Computed values

When AgBiOTe (Cmme) (under an applied pressure of 1.5 GPa) is calculated with HSE06 hybrid DFT, the atomic volume is 21.5 A^3/atom.
When Ge$_{2}$IrLaPt (I$\bar{4}$m2) is calculated with BLYP (remark: doubtful: it relaxed to a cell whose proportions differ from the given one's by over 8%), the atomic volume is 21.0 A^3/atom.
When Ru$_{4}$ScV$_{3}$ (P4/mmm) is calculated with DFT (PBEsol) (remark: without LO-TO splitting), the maximum zone-center phonon frequency (no LO-TO splitting) is 321 cm⁻¹.
We ran B3LYP+SOC on IrN$_{2}$ (P2$_{1}$/c) (remark: without LO-TO splitting) and found that its maximum zone-center phonon frequency (no LO-TO splitting) is 908 cm⁻¹.
When OsPd$_{5}$ (Cmmm) is calculated with DFT (PBEsol), the ΔE$_{f}$ is 0.15 eV atom⁻¹.
We ran v2-sregTM on Al$_{6}$As$_{2}$PSb$_{3}$ (P3m1) and found that its direction-averaged hole mass m$_{h}$ (harmonic mean) is 0.289 mₑ.
We ran r2SCAN meta-GGA on HgMg3O4 (P-4m2) (remark: without LO-TO splitting) and found that its maximum zone-center phonon frequency (no LO-TO splitting) is 625 cm⁻¹.
We ran r2SCAN meta-GGA on TbSCl (P4/nmm) and found that its atomic volume is 21.2 A^3/atom.
We ran DFT (PBEsol) on LuZnPO (R-3m) (on the lattice of LaZnPO) and found that its lowest zone-centre optic mode frequency (negative when imaginary) is 55.07 cm⁻¹.
We ran GW (G0W0@PBEsol) on InGa2AlP4 (Pmm2) and found that its calculated E$_{g}$ is 2.06 eV.
When AuPd4In (P3m1) (on the lattice of AuAg4In) is calculated with DFT (PBEsol), the phonon resistivity ρ$_{ph}$ perpendicular to c at room temperature is 24.98 μΩ cm, the ρ$_{c}$ (phonon-limited, 300 K) is 35.48 μΩ cm, the electron-phonon interaction constant lambda is 0.367 and the electron MFP at room temperature is 5.267 nm.
We ran rMGGAC on Al$_{3}$Pt$_{2}$ (I4/mmm) (with the lattice vectors of Co$_{2}$Al$_{3}$) and found that its calculated E$_{g}$ is 0.00 eV.
When P$_{5}$Ta$_{3}$ (Cmcm) (+1.5% biaxial strain parallel to (010)) is calculated with r2SCAN meta-GGA, the lattice constant a is 4.999 Å, the lattice parameter b is 11.30 Å, the cell parameter along the c axis is 10.94 Å, the mass per unit volume is 7.501 g/cm3, the average nearest-neighbour interatomic distance is 2.433 Å and the shortest Ta nearest-neighbour distance is 2.495 Å.
We ran DFT (PBEsol) on Au$_{3}$Pt (C2/m) and found that its density of states within about 0.2 eV of the Fermi energy is 0.401 states/eV per atom and its average electron speed at the Fermi level is 7.645 10⁵ m/s.
When AcInSe$_{2}$ (R$\bar{3}$m) is calculated with PET-OMat-S (machine-learned potential), the atomic volume is 34.6 A^3/atom.
When BaSSe$_{3}$Sr$_{5}$Te$_{2}$ (Cm) (uniaxial ε_[100] = -2.4%, ε$_{⊥}$ = 0) is calculated with r2SCAN meta-GGA, the strain energy per atom is 5.772 meV/atom and the applied uniaxial stress (σ > 0 for tension) is -2.412 GPa.